Calculated properties

r2SCAN+D3(BJ) predicts that Ga2SeS (P-6m2) has a theoretical band gap of 1.49 eV.

DFT-PBE predicts that a 2D sheet of Hf$_2$Zr$_2$Se$_3$S$_5$ (-1.5% equibiaxial in-plane strain) has an average nearest-neighbor distance ⟨d$_{NN}$⟩ of 2.577 Å, a thickness between the outermost atoms of 3.304 Å, a smallest first-neighbour distance of hafnium of 2.536 Å and a longest Hf–neighbour distance in the first coordination sphere of 2.685 Å.

DFT-PBE gives In4GaAl2P7 (R3m) (-3% uniaxial strain along [0001]) a m$_h$* (harmonic average over directions) of 0.265 m0.

In experiments on Si0.5Ge0.5 (alloy, amorphous), the optical gap is 1.43 eV (film, hydrogenated a-Si,Ge:H, about 50 at.% Ge, magnetron sputtered, Tauc plot). GW (G0W0@PBE) gives SiGe (Pmma) (-1.6% uniaxial strain parallel to [001]) a theoretical band gap of 0.80 eV.

DFT-PBE predicts that Sr$_3$Zr$_2$HfO$_9$ (P$\bar{3}$m1) (using the Ba$_3$Zr$_2$HfO$_9$ cell parameters) has an average nearest-neighbor distance ⟨d$_{NN}$⟩ of 2.279 Å and an average Sr-site bond length (12 nearest neighbors) of 2.981 Å.

DFT-PBEsol predicts that Cd$_3$ZnSe$_4$ (P$\bar{4}$3m) has an a-axis lattice constant of 5.975 Å, a volumetric mass density of 5.593 g/cc and an average nearest-neighbor distance ⟨d$_{NN}$⟩ of 2.525 Å.

hybrid DFT (HSE06) predicts that NaInBr$_4$ (P3m1) (-1.5% uniaxial strain parallel to [11$\bar{2}$0]) has a theoretical band gap of 0.45 eV.

DFT-PBEsol predicts that KNaGa2Te4 (I422) (+1% uniaxial strain along [110]) has an avg. transverse strain ε$_T$ of -0.186 %.

SevenNet-l3i5 (machine-learned potential) predicts that Nb$_5$C$_2$N$_3$ (R$\bar{3}$m) has a cell volume per atom of 11.2 Å3/atom.

DFT-PBEsol predicts that CdSb4 (P21/c) has a near-Fermi-level density of states (DOS, window half-width ≈ 0.4 eV) of 0.222 states/eV per atom.

PET-MAD-S 1.6 (machine-learned potential) gives Zr$_2$CN (R$\bar{3}$m) a cell volume per atom of 12.6 Å3/atom.

DFT-PBEsol gives a 2D sheet of GeTe (+1.5% equibiaxial in-plane strain) a m$_h$* (harmonic average over directions) of 0.114 m0, a strain-induced change in total energy of 3.921 meV per atom and an average in-plane stress (tensile positive) of 0.928 N/m.

MS2 gives Ti$_3$TaCo$_8$ (R3m) (remark: doubtful) a maximum local spin moment of 0.982 Bohr magnetons.

LAK gives BaCaHf2O6 (Fm-3m) a theoretical band gap of 4.37 eV.

In the lab, Ta2O5 (phase not stated) shows a formation enthalpy of -2090 kJ/mol (298 K). DFT (r2SCAN) predicts that Ta$_2$O$_5$ (Cm) has a heat of formation of -3.06 eV/atom.

PET-OMAD-S (machine-learned potential) gives HfV$_3$Si$_8$ (Amm2) a cell volume per atom of 13.5 Å3/atom.

TPSS gives hP12-WB2 (P63/mmc) (at 8 GPa) a near-Fermi-level density of states (DOS, window half-width ≈ 0.4 eV) of 0.266 states/eV per atom.

DFT-PBE predicts that ZrVW (Imma) (+2.4% biaxial strain in the (010) plane, other dimensions held) has an average nearest-neighbor distance ⟨d$_{NN}$⟩ of 2.833 Å, a smallest first-neighbour distance of zirconium of 3.139 Å and a longest Zr–neighbour distance in the first coordination sphere of 3.324 Å.

r2SCAN+D3(BJ) gives Mo$_4$SSe$_7$ (Pm) (-1% uniaxial strain parallel to [100]) a m$_h$* (harmonic average over directions) of 0.925 m0, a strain-induced change in total energy of 1.143 meV per atom and a uniaxial stress (tension positive) of -1.829 GPa.

In experiments on Li3Sb (P63/mmc), the band gap is 1.0 eV (α, Na3As type, thermal gap, approximate). HSE06@PBE gives hexagonal Li3Sb (P63/mmc) a theoretical band gap of 0.95 eV.

PBE+U predicts that Pd2CrO4 (Fd-3m) has a maximum local spin moment of 3.460 Bohr magnetons.

MACE-MPA-0 (machine-learned potential) predicts that Cs$_2$SnCl$_6$ (I4/mmm) has a heat of formation of -1.66 eV/atom.

PET-OMat-S (machine-learned potential) gives Ge$_3$Hf$_3$N$_8$ (P$\bar{6}$) (remark: without LO-TO splitting) a highest phonon wavenumber at q = 0 (without LO–TO splitting) of 834 cm⁻¹.

PET-OMAD-S (machine-learned potential) predicts that ScAl2 (Fd-3m) (on the lattice of YAl2) has an isotropic shear modulus μ (Hill approximation) of 43.89 GPa, a Young's modulus (Voigt–Reuss–Hill average) of 104.5 GPa, an elastic tensor component C$_{11}$ of 121.0 GPa, an elastic tensor component C$_{12}$ of 23.75 GPa, an elastic tensor component C$_{44}$ of 40.98 GPa and a Poisson's ratio from the Hill-averaged bulk and shear moduli of 0.190.